Simulation summary

HSE06 on r2SCAN geometries run on low-density a-InGaZnO4 (ρ = 5.24 g/cm³), O atom (bonded to 2 In and 1 Ga; 3.03 Å from the defect) at interstitial H (charge -1; as a hydroxyl; nearest metals Zn at 2.4 Å, Ga at 2.6 Å, In at 2.6 Å, In at 2.7 Å and Ga at 2.9 Å) (remark: such values missed their lab check; a learned potential made the glass; metals trap two of the electrons, and in HSE06 such forms are almost never as stable as charge +1) finished: ¹⁷O C_Q = 4.69 MHz